Calculated properties

## diffusion of the interstitial H along the (211) twin boundary in θ-CuAl2
PBEsol results
remark: not checked against measurements
defect formation energy at the boundary minus that of the same defect in bulk CuAl2: -0.11 eV